Calculated properties

Q: What does r2SCAN give for substitutional bismuth on an palladium site in a-Pd₈₀Si₂₀ (mean over sites) (remark: not checked against measurements; a learned potential made the glass; some hops differ from the host atom's; sites were chosen for an easy hop of the host's atom)?
A: The impurity–vacancy binding energy with a neighboring V_Pd (positive values mean attraction) is 0.46 eV.